DFT results

According to r2SCAN, the 99Ru nuclear gamma resonance (NGR) spectrum of cubic GaRhRuV (space group F-43m) has an isomer shift (IS) at the Ru site relative to Ru metal of -0.37 mm/s and an e²qQ for Ru of 0.00 mm/s.